First-principles data

C13H8O3S (C2/c) was studied in DFT-HSE06, where its calculated direct gap Eg^dir equals 3.64 eV and its calculated Eg (with SOC) equals 3.64 eV.